Simulation summary

We ran r²SCAN on Hf4CO3 in Pm-3m and found that its V/N is 11.9 Å^3/atom. When tetragonal Ca2PdSn in P4/mmm is calculated with r²SCAN, the V/N is 24.7 Å^3/atom. When Co2AgGa2 in P-3m1 is calculated with HSE06 (remark: doubtful), the V/N is 16.5 Å^3/atom. When hexagonal Ru2N in P63/mmc is calculated with PBEsol, the V/N is 10.8 Å^3/atom.